DFT results

monoclinic O2Zr in #14, hydrogen–nitrogen defect pair (H(i)–N(O)), q = -1, S = 1/2, 3-fold coordinated O site with a mean Zr–O distance of 2.09 Å, approximate C1 symmetry
functional: HSE
remark: this charge is never the stable one
summed spin population Σρ(H): 0.01 electrons
summed spin population Σρ(N): 0.00 electrons
summed spin population Σρ(O): 0.29 electrons
summed spin population Σρ(Zr): 0.69 electrons

wurtzite OZn in #186, hydrogen–nitrogen defect pair (H(i)–N(O)), net charge +1, electron spin 1/2, roughly Cs local symmetry
functional: PBEsol on HSE06 geometries
summed spin population Σρ(H): 0.03 electrons
summed spin population Σρ(N): 0.43 electrons
summed spin population Σρ(O): 0.38 electrons
summed spin population Σρ(Zn): 0.15 electrons

HfSiO4 in I41/amd, N on O's site next to interstitial H, charge +1, spin 1/2, about C1 symmetry
functional: r2SCAN on HSE06 geometries
remark: this charge is never the stable one
summed spin population Σρ(H): 0.03 electrons
summed spin population Σρ(Hf): 0.00 electrons
summed spin population Σρ(N): 0.70 electrons
summed spin population Σρ(O): 0.27 electrons
summed spin population Σρ(Si): -0.01 electrons

monoclinic HfO2, hydrogen–tin defect pair (H(i)–Sn(Hf)), charge state 0, total spin 1/2, approximate point group C1
functional: r2SCAN on HSE06 geometries
remark: this charge is never the stable one
summed spin population Σρ(H): 0.00 electrons
summed spin population Σρ(Hf): 0.09 electrons
summed spin population Σρ(O): 0.51 electrons
summed spin population Σρ(Sn): 0.40 electrons

α-quartz SiO2 in P3221, Zr on Si's site next to interstitial H, charge 0, spin 1/2, about C1 symmetry
functional: r2SCAN on HSE06 geometries
remark: this charge is never the stable one
summed spin population Σρ(H): 0.03 electrons
summed spin population Σρ(O): 0.31 electrons
summed spin population Σρ(Si): 0.09 electrons
summed spin population Σρ(Zr): 0.57 electrons

rutile (O2Ti), interstitial hydrogen, charge state 0, total spin 1/2, approximate point group C1
functional: PBEsol on HSE06 geometries
summed spin population Σρ(H): 0.00 electrons
summed spin population Σρ(O): 0.03 electrons
summed spin population Σρ(Ti): 0.97 electrons

β-N4Si3 in #176, hydrogen–silicon defect pair (H(i)–Si(N)), q = -1, S = 1/2, 3-fold coordinated N site with a mean Si–N distance of 1.74 Å, approximate C1 symmetry
functional: HSE
remark: this charge is never the stable one
summed spin population Σρ(H): 0.21 electrons
summed spin population Σρ(N): 0.22 electrons
summed spin population Σρ(Si): 0.58 electrons

sinoite (N2OSi2), hydrogen–vacancy defect pair (H(i)–V(N)), charge state -1, total spin 1/2, approximate point group C1
functional: DD-PBE0 on HSE06 geometries
remark: this charge is never the stable one
summed spin population Σρ(H): 0.13 electrons
summed spin population Σρ(N): 0.19 electrons
summed spin population Σρ(O): 0.05 electrons
summed spin population Σρ(Si): 0.62 electrons

diamond cubic Si, interstitial hydrogen, q = 0, S = 1/2, approximately D_3d symmetry
functional: HSE
remark: this charge is never the stable one; probably depends on the cell's size
summed spin population Σρ(H): 0.07 electrons
summed spin population Σρ(Si): 0.94 electrons

MgO in Fm-3m, interstitial H next to interstitial H, charge +1, spin 1/2, about D2h symmetry
functional: HSE
remark: this charge is never the stable one
summed spin population Σρ(H): 0.40 electrons
summed spin population Σρ(Mg): 0.07 electrons
summed spin population Σρ(O): 0.53 electrons

ordered Hf0.5Zr0.5O2 in #7, interstitial hydrogen, polar o-phase, (001) planes stacked Hf/Zr/Hf/Zr, q = 0, spin state S = 1/2, local symmetry ~C1
functional: DD-PBE0 on HSE06 geometries
remark: this charge is never the stable one
summed spin population Σρ(H): 0.21 electrons
summed spin population Σρ(Hf): 0.09 electrons
summed spin population Σρ(O): 0.27 electrons
summed spin population Σρ(Zr): 0.43 electrons